DFT results

[DFT-PBEsol] Ag₂CdGeS₄ in #31, substitutional W impurity at the Ag site (W_Ag), 1 in 8: substitution energy = 2.68 eV
[DFT-PBEsol] rocksalt CdO: density of states within about 0.4 eV of the Fermi level = 0.307 states/eV per atom
[DFT-HSE06] Mg6Pt5Au in P2/m, Ag substituting for Mg (next to 2 Au, 4 Mg and 6 Pt), 1 in 12: substitution energy = 1.38 eV
[r2SCAN-L] PdPt₃Sn₈ in #221: computed band gap = 0.00 eV
[MVS] Mg2Pt6B in P4/mmm, neutral Pt-on-Mg antisite, 36-atom cell: density of states within about 0.4 eV of the Fermi level = 0.527 states/eV per atom
[DFT-PBEsol] Au₃Ag₇In₂ in #156, neutral interstitial Au (Auᵢ), 48-atom cell, from the pure elements (remark: doubtful: the cell, or its vacuum, may be too small for this result): formation energy = 1.71 eV
[DFT-HSE06] Ca₂CdAg in #123: density of states within about 0.4 eV of the Fermi level = 0.626 states/eV per atom, energy of mixing from CaAg and CaCd in the Pm-3m structure = 21.57 meV/atom
[DFT-PBEsol] ScHfRh₆ in #123: volume = 14.8 Å³ per atom
[DFT-r2SCAN] AuGaSe₂ (010) surface in #33, 8.5 Å film: ionization energy = 5.91 eV
[DFT (LDA)] Mg₄Ag₃In in #123: density of states within about 0.4 eV of the Fermi level = 0.262 states/eV per atom
[optPBE-vdW] AgGeTaO5 in C2/c, neutral Ge vacancy, 32-atom cell, from the pure elements (remark: doubtful: it includes the strain energy of another functional's geometry): formation energy = 7.43 eV
[GAM] Sc4PtPd2Zn in R-3m, Ta substituting for Sc (14-fold site), 1 in 16: density of states within about 0.4 eV of the Fermi level = 0.876 states/eV per atom
[r2SCAN+SOC] Na₂BaSiSe₄ in #121 (remark: doubtful: it includes the strain energy of another functional's geometry): formation energy = -1.38 eV per atom
[rMGGAC] YNbN₂O in #26 (remark: doubtful): electron effective mass = 1.12 electron masses
[TASK] AuGaTe₂ in #72, sheet, 1 layer: computed smallest direct gap = 1.856 eV
[DFT-r2SCAN] Ca₃Ag₂ in #127: formation energy = -0.26 eV per atom